| formula | symmetry | system | method | isotropic ¹⁴N hfcc [MHz] | ¹⁴N anisotropic hyperfine constant b (A∥ = a + 2b) [MHz] | ¹⁴N quadrupole coupling constant e²qQ/h [MHz] | site spin magnetisation (Voronoi-cell integration) [electrons] |
|---|---|---|---|---|---|---|---|
| β-Si3N4 | P63/m | N on Si's site, charge +2, spin 1/2, about Cs symmetry, nucleus: N with 3 N at 1.33 to 1.35 Å, part of the defect, 2.58 Å from the atom with the most spin | PBEsol on HSE06 geometries | -0.13 | 0.19 | -1.61 | -0.001 |